{"formula": "the reaction Al(CH3)3Cl* + Rh(CO)2* → Al(CH3)2Cl* + Rh(CH3)(CO)2* on Rh(111)", "xc": "r2SCAN+rVV10//rev-vdW-DF2", "remark": "the same calculation in rev-vdW-DF2 missed its lab check; a pose with a barely broken bond is lower; the barrier may be too low, as DFT didn't follow the whole path; only an estimate, as no saddle converged; the slab's lower magnetic state isn't used", "activation barrier from the separately adsorbed reactants [eV]": 0.22}
{"formula": "step in which adsorbed CH3C(O)2CHC(CH2)O and adsorbed O react to give adsorbed CH3C(O)2CHC(CH)O and adsorbed OH on Ru(10-15)", "xc": "rev-vdW-DF2", "remark": "this method missed its lab check", "activation barrier from the separately adsorbed reactants [eV]": 1.86}